Relaxed structures from a DFT study of Hf on Zn's site near the interface of amorphous HfO2 on amorphous InGaZn4O7

They can include metastable forms and reference structures, such as a clean host or a free molecule. Learned potentials proposed many of the starting structures, and made any amorphous part.

A periodic cell (Ga11Hf41In11O157Zn43, charge +2), relaxed in HSE06:
263
Lattice="11 0 0 0 11 0 0 0 26.5684" pbc="T T T"
O 4.417 8.61 0.085
O 2.96 6.488 0.618
O 10.97 7.128 0.551
In 1.533 2.529 0.828
O 6.798 8.982 0.888
O 9.735 9.513 0.891
Zn 0.181 10.806 1.029
Zn 7.343 7.11 1.089
O 6.165 5.551 1.306
Zn 2.854 8.396 1.326
Zn 5.899 1.808 1.435
O 1.334 4.485 1.455
O 1.865 9.976 1.523
In 8.002 10.531 1.54
O 5.171 10.989 1.507
Zn 4.406 6.021 1.922
O 10.905 1.604 1.998
Zn 3.333 0.073 2.164
Zn 10.194 7.946 2.175
O 7.837 1.448 2.262
Zn 5.563 9.196 2.447
O 2.65 1.887 2.477
O 8.923 4.132 2.636
Ga 9.331 2.371 2.709
O 5.441 3.215 2.672
Zn 6.948 4.374 2.651
O 8.448 7.248 2.77
O 4.274 7.842 2.807
Zn 1.476 5.17 3.214
O 3.451 5.468 3.612
O 7.055 9.972 3.568
Zn 0.997 1.864 3.705
O 0.124 6.503 3.674
In 3.737 3.225 3.754
O 10.275 9.163 3.938
O 3.987 10.556 4.02
In 9.076 5.692 4.075
Zn 5.772 0.203 4.416
Ga 3.659 7.162 4.444
Zn 8.224 8.657 4.354
O 9.963 1.889 4.465
O 1.735 3.536 4.463
O 7.129 4.873 4.584
O 2.193 8.364 4.62
Zn 10.13 10.954 4.676
Ga 0.41 7.934 4.8
O 1.282 0.333 5.119
O 4.988 2.046 5.073
Ga 2.724 10.058 5.182
Zn 6.348 3.355 5.388
O 8.241 7.21 5.653
O 10.003 4.946 5.849
O 4.906 7.301 5.812
Zn 9.52 3.052 6.04
Zn 1.011 4.636 5.961
Zn 6.555 6.159 5.982
O 8.905 10.486 6.097
O 2.184 6.079 6.393
O 6.002 10.834 6.429
O 0.01 7.95 6.593
Ga 1.18 1.341 6.678
O 7.729 2.443 6.728
Zn 4.654 1.284 6.805
O 5.34 4.556 6.774
Ga 7.659 0.54 6.907
Zn 5.266 8.98 6.857
O 3.305 9.597 6.904
O 0.382 2.946 6.974
Zn 3.927 5.783 7.144
In 9.414 6.55 7.282
Zn 10.108 9.58 7.334
O 2.833 1.173 7.497
Zn 1.825 7.579 7.654
O 0.169 0.236 7.768
O 7.583 5.552 8.007
In 6.478 3.74 8.335
O 6.24 8.355 8.431
O 5.266 2.044 8.517
Ga 2.66 10.447 8.503
O 7.9 0.305 8.725
Zn 0.477 3.849 8.747
O 10.578 5.551 8.717
O 3.511 6.888 8.77
O 9.336 8.429 8.753
O 1.468 9.071 8.917
Zn 3.281 2.384 9.212
O 2.326 4.02 9.23
Ga 0.295 0.885 9.472
In 6.71 6.5 9.626
Zn 4.52 8.313 9.732
O 4.141 10.251 9.697
O 10.338 2.441 9.812
In 7.627 9.337 9.784
Zn 5.476 0.719 9.912
O 2.035 0.805 9.924
O 5.346 4.901 10.011
Hf 8.466 1.424 10.324
In 10.859 8.932 10.274
O 7.424 3.141 10.4
In 3.24 5.52 10.367
Ga 10.243 5.94 10.446
O 10.089 10.924 10.454
O 8.418 6.134 10.885
O 6.218 8.058 10.938
O 4.189 2.04 11.016
O 0.493 7.123 11.025
O 6.982 0.151 11.053
Zn 5.532 3.451 11.375
O 8.928 8.899 11.472
O 3.734 7.305 11.566
In 3.236 10.938 11.623
Zn 8.432 4.366 11.696
O 10.464 4.534 11.654
Zn 10.775 2.656 11.859
O 1.482 9.832 11.964
Zn 2.002 7.978 12.102
O 2.444 4.68 12.163
O 9.039 1.554 12.328
Zn 2.8 2.677 12.405
Zn 9.461 10.53 12.368
Zn 8.256 7.434 12.552
Ga 5.151 7.999 12.619
O 4.789 9.822 12.583
O 1.05 1.834 12.942
Zn 0.628 5.42 13.045
Zn 6.43 10.815 12.977
O 5.147 3.994 13.198
O 3.7 0.963 13.447
O 6.518 6.995 13.414
O 8.17 4.067 13.547
O 1.46 7.098 13.716
O 6.548 1.615 13.819
Zn 3.482 4.975 13.811
O 9.541 6.635 13.832
Zn 1.042 10.842 13.758
Ga 8.26 2.268 13.98
Zn 6.48 5.075 14.003
O 10.237 9.913 13.964
O 7.269 9.572 14.236
Zn 10.765 8.038 14.346
O 2.932 3.147 14.434
O 10.93 4.234 14.557
O 4.524 8.156 14.596
Zn 4.091 10.267 14.62
Hf 4.803 2.222 14.718
O 2.223 9.705 14.883
Hf 1.106 2.656 15.017
O 9.377 1.505 15.203
Hf 9.28 5.226 15.305
Hf 2.595 7.699 15.399
O 3.083 5.741 15.515
Hf 6.547 7.824 15.531
Hf 8.789 10.254 15.47
O 0.994 0.808 15.591
O 7.281 5.869 15.603
O 4.765 0.664 16.01
O 5.073 3.76 16.047
O 0.671 7.873 16.122
O 8.482 8.306 16.14
O 8.18 3.7 16.163
O 7.554 0.451 16.54
O 10.303 9.924 16.719
O 1.792 3.294 16.808
Hf 1.359 10.233 16.896
O 5.416 6.596 16.985
O 5.871 9.118 16.959
O 9.807 5.969 17.055
O 2.962 8.753 17.136
Hf 3.349 4.621 17.208
Hf 8.743 2.061 17.251
Hf 6.612 4.709 17.371
Hf 10.201 7.929 17.536
Hf 5.855 0.073 17.671
O 10.234 3.473 18.044
O 1.947 0.682 18.084
Hf 4.509 7.927 18.176
O 10.164 0.995 18.308
O 7.26 2.887 18.325
O 2.997 6.251 18.365
Hf 0.894 2.279 18.522
O 4.903 4.288 18.499
O 0.55 9.211 18.647
O 7.704 5.816 18.708
O 8.829 8.648 18.935
O 7.493 0.313 19
O 4.748 9.887 18.966
O 5.107 1.503 19.197
O 2.326 3.823 19.167
Hf 9.576 5.089 19.172
O 0.177 6.639 19.17
Hf 9.32 10.608 19.599
O 5.641 7.421 19.83
Hf 4.197 3.256 20.098
Hf 1.801 5.671 20.097
Hf 7.209 2.014 20.328
Hf 7.679 7.676 20.285
O 8.652 3.629 20.386
O 0.621 2.023 20.515
Hf 1.154 8.892 20.479
Hf 4.394 0.006 20.561
O 2.431 10.401 20.629
O 2.707 7.551 20.683
O 10.931 4.655 20.763
O 8.97 1.133 20.857
O 8.966 6.378 20.934
O 10.858 10.379 21.036
O 5.902 3.439 21.107
O 3.368 1.715 21.172
O 3.512 4.935 21.217
O 8.338 9.521 21.275
O 6.177 0.54 21.44
Hf 9.998 2.75 21.588
Hf 4.706 7.387 21.679
Hf 1.605 0.828 21.877
O 4.751 9.448 21.861
O 10.967 7.953 22.036
O 6.732 7.97 22.149
O 1.386 5.89 22.332
Hf 10.195 5.894 22.474
O 5.737 5.891 22.638
O 7.845 2.55 22.67
Hf 6.637 10.02 22.684
O 1.67 3.122 22.899
Hf 9.934 9.873 22.868
O 10.842 1.139 22.981
Hf 6.521 4.079 22.98
O 1.537 9.705 22.975
Hf 2.872 4.575 23.141
O 10.282 3.944 23.226
O 8.266 5.489 23.447
O 3.582 7.346 23.36
Hf 1.543 7.672 23.452
O 8.304 10.887 23.545
O 4.595 3.479 23.626
O 2.477 0.927 23.755
O 8.865 8.272 23.777
Hf 7.127 7.091 24.096
O 5.728 0.625 24.249
Hf 0.471 2.481 24.526
O 10.964 6.73 24.483
O 6.092 8.916 24.474
Hf 7.75 1.503 24.629
O 2.447 5.693 24.814
O 10.775 9.705 24.775
Hf 4.08 1.871 24.865
Zn 9.103 4.161 24.915
O 7.153 3.566 24.965
Hf 1.848 10.432 24.97
O 9.518 2.113 25.146
O 5.616 6.128 25.243
O 2.147 8.423 25.265
Hf 3.922 7.157 25.429
O 2.37 2.942 25.52
Hf 9.864 8.109 25.646
O 10.96 4.133 25.749
O 3.662 0.03 25.788
O 8.206 7.008 25.906
O 0.848 0.9 26.031
Hf 5.569 10.193 26.04
Zn 5.892 4.407 26.248
O 7.285 0.393 26.296
O 5.06 2.634 26.421
Hf 1.093 5.652 26.386

A periodic cell (Ga11Hf41In11O157Zn43, charge +1, net moment 1 μB), relaxed in HSE06:
263
Lattice="11 0 0 0 11 0 0 0 26.5684" pbc="T T T"
O 4.399 8.597 0.104
O 10.957 7.118 0.541
O 2.948 6.473 0.627
In 1.527 2.515 0.828
O 6.77 8.967 0.911
O 9.719 9.503 0.879
Zn 0.164 10.797 1.036
Zn 7.337 7.103 1.099
O 6.159 5.545 1.303
Zn 5.9 1.791 1.438
O 1.304 4.469 1.444
Zn 2.859 8.372 1.394
O 1.867 9.97 1.469
O 5.166 10.975 1.511
In 7.985 10.508 1.56
Zn 4.412 6.027 1.95
O 10.899 1.592 1.994
Zn 3.324 0.065 2.156
Zn 10.182 7.934 2.169
O 7.839 1.435 2.259
O 2.65 1.879 2.467
Zn 5.532 9.165 2.49
O 8.925 4.128 2.625
Ga 9.327 2.367 2.711
O 5.445 3.206 2.651
Zn 6.947 4.369 2.653
O 8.439 7.245 2.764
O 4.235 7.814 2.864
Zn 1.467 5.157 3.199
O 3.447 5.423 3.585
O 0.123 6.514 3.643
O 7.038 9.965 3.57
Zn 0.995 1.861 3.703
In 3.745 3.217 3.748
O 10.258 9.175 3.915
O 3.983 10.568 4.014
In 9.081 5.693 4.071
Zn 5.77 0.215 4.416
O 1.732 3.53 4.447
Zn 8.223 8.673 4.374
O 9.965 1.895 4.463
Ga 3.569 7.076 4.534
O 7.139 4.875 4.578
O 2.166 8.392 4.557
Zn 10.13 10.961 4.681
Ga 0.396 7.951 4.772
O 1.275 0.332 5.107
O 5.002 2.049 5.061
Ga 2.717 10.054 5.167
Zn 6.373 3.351 5.396
O 8.268 7.209 5.641
O 10.047 4.965 5.837
O 4.927 7.296 5.806
Zn 1.062 4.676 5.932
Zn 9.55 3.071 6.043
Zn 6.574 6.16 5.986
O 8.89 10.45 6.078
O 2.312 6.152 6.196
O 5.995 10.831 6.429
O 0.056 7.954 6.581
Ga 1.187 1.353 6.662
O 7.752 2.434 6.707
Zn 4.67 1.308 6.801
O 5.347 4.538 6.769
Zn 5.273 8.972 6.835
Ga 7.666 0.533 6.893
O 3.255 9.521 6.896
O 0.428 2.98 6.954
Zn 3.974 5.798 7.163
In 9.435 6.558 7.282
Zn 10.13 9.585 7.32
O 2.843 1.139 7.47
Zn 1.923 7.696 7.548
O 0.123 0.283 7.738
O 7.596 5.563 7.982
In 6.5 3.737 8.329
O 6.229 8.355 8.429
O 5.254 2.051 8.523
Ga 2.675 10.461 8.502
O 7.892 0.317 8.717
Zn 0.482 3.846 8.739
O 10.588 5.548 8.72
O 3.473 6.904 8.738
O 9.338 8.435 8.732
O 1.451 9.121 8.904
Zn 3.292 2.397 9.214
O 2.336 4.033 9.21
Ga 0.299 0.888 9.454
In 6.723 6.495 9.62
Zn 4.528 8.312 9.711
O 4.146 10.253 9.695
O 10.341 2.448 9.813
In 7.625 9.339 9.771
Zn 5.491 0.715 9.898
O 2.04 0.832 9.912
O 5.339 4.912 10.013
In 10.848 8.925 10.245
Hf 8.469 1.428 10.316
O 7.428 3.144 10.431
In 3.237 5.533 10.357
Ga 10.26 5.937 10.449
O 10.097 10.93 10.445
O 8.432 6.136 10.889
O 6.225 8.063 10.939
O 4.185 2.042 11.033
O 0.498 7.135 11.033
O 6.992 0.158 11.059
Zn 5.535 3.459 11.372
O 8.935 8.903 11.467
O 3.733 7.324 11.55
In 3.253 10.96 11.62
Zn 8.444 4.366 11.701
O 10.479 4.542 11.671
Zn 10.789 2.656 11.842
O 1.502 9.864 11.988
Zn 2.003 8.002 12.091
O 2.451 4.696 12.175
O 9.055 1.557 12.328
Zn 2.802 2.694 12.405
Zn 9.488 10.532 12.354
Zn 8.258 7.435 12.536
Ga 5.157 8.007 12.6
O 4.795 9.831 12.598
O 1.054 1.856 12.957
Zn 0.654 5.424 13.045
Zn 6.443 10.817 12.972
O 5.159 3.994 13.213
O 6.519 7.006 13.417
O 3.704 0.971 13.47
O 8.189 4.075 13.565
O 1.464 7.119 13.716
O 6.557 1.613 13.831
Zn 3.499 4.983 13.819
O 9.53 6.653 13.847
Zn 1.055 10.855 13.76
Ga 8.27 2.267 13.96
Zn 6.495 5.087 13.992
O 10.239 9.926 13.97
Zn 10.767 8.049 14.336
O 7.257 9.577 14.258
O 2.941 3.16 14.445
O 10.945 4.257 14.579
O 4.522 8.159 14.606
Zn 4.099 10.272 14.617
Hf 4.81 2.225 14.721
O 2.229 9.723 14.907
Hf 1.114 2.669 15.019
O 9.367 1.516 15.21
Hf 9.283 5.238 15.308
Hf 2.596 7.708 15.397
O 3.08 5.749 15.526
Hf 6.546 7.83 15.528
Hf 8.787 10.262 15.47
O 0.985 0.823 15.602
O 7.278 5.878 15.607
O 4.774 0.671 16.023
O 5.07 3.764 16.063
O 0.667 7.885 16.122
O 8.184 3.722 16.188
O 8.48 8.315 16.151
O 7.561 0.45 16.561
O 10.297 9.935 16.724
O 1.799 3.296 16.819
Hf 1.354 10.237 16.894
O 5.413 6.59 16.995
O 5.867 9.115 16.968
O 9.808 5.977 17.067
O 2.954 8.744 17.149
Hf 8.745 2.072 17.249
Hf 3.353 4.622 17.213
Hf 6.61 4.711 17.374
Hf 10.195 7.938 17.532
Hf 5.855 0.07 17.679
O 1.945 0.681 18.09
O 10.238 3.479 18.051
Hf 4.505 7.923 18.18
O 10.155 1.001 18.317
O 7.253 2.871 18.329
O 2.998 6.246 18.383
Hf 0.894 2.278 18.526
O 4.902 4.285 18.514
O 0.54 9.217 18.647
O 7.701 5.813 18.718
O 8.826 8.643 18.944
O 7.478 0.291 19.023
O 4.74 9.883 18.971
O 5.1 1.497 19.207
O 2.324 3.816 19.181
Hf 9.575 5.093 19.177
O 0.181 6.649 19.187
Hf 9.314 10.605 19.601
O 5.638 7.421 19.837
Hf 4.193 3.248 20.106
Hf 1.799 5.664 20.107
Hf 7.204 2.006 20.334
Hf 7.675 7.676 20.296
O 8.649 3.623 20.385
O 0.619 2.014 20.519
Hf 1.142 8.877 20.474
O 2.422 10.387 20.63
Hf 4.386 10.998 20.567
O 2.7 7.547 20.7
O 10.928 4.65 20.762
O 8.965 1.127 20.863
O 8.96 6.374 20.943
O 10.854 10.371 21.04
O 5.898 3.43 21.113
O 3.361 1.703 21.181
O 3.512 4.933 21.226
O 8.335 9.516 21.283
O 6.167 0.533 21.448
Hf 9.997 2.745 21.586
Hf 4.7 7.38 21.687
Hf 1.598 0.811 21.882
O 4.739 9.442 21.872
O 10.962 7.948 22.036
O 6.721 7.971 22.159
O 1.381 5.88 22.335
Hf 10.19 5.889 22.485
O 5.741 5.883 22.635
O 7.838 2.543 22.674
Hf 6.622 10.021 22.702
O 1.667 3.117 22.902
Hf 9.924 9.865 22.869
O 10.834 1.134 22.978
Hf 6.518 4.07 22.988
O 1.537 9.699 22.982
Hf 2.869 4.569 23.15
O 10.275 3.937 23.221
O 3.58 7.325 23.368
Hf 1.543 7.667 23.448
O 8.261 5.481 23.457
O 4.591 3.47 23.627
O 8.297 10.881 23.551
O 2.457 0.919 23.766
O 8.856 8.264 23.776
Hf 7.115 7.084 24.102
O 5.725 0.61 24.245
Hf 0.471 2.467 24.526
O 10.956 6.725 24.473
O 6.083 8.906 24.487
Hf 7.742 1.491 24.643
O 2.439 5.679 24.82
O 10.767 9.698 24.773
Hf 4.075 1.858 24.864
Zn 9.1 4.148 24.915
O 7.149 3.557 24.972
Hf 1.842 10.418 24.988
O 9.513 2.102 25.145
O 5.602 6.115 25.24
O 2.139 8.406 25.262
Hf 3.906 7.146 25.449
O 2.37 2.93 25.522
Hf 9.854 8.105 25.646
O 10.956 4.124 25.734
O 3.661 0.018 25.785
O 8.192 7.01 25.907
O 0.836 0.893 26.029
Hf 5.559 10.175 26.063
O 7.282 0.371 26.3
Zn 5.884 4.396 26.259
O 5.064 2.613 26.411
Hf 1.085 5.644 26.388
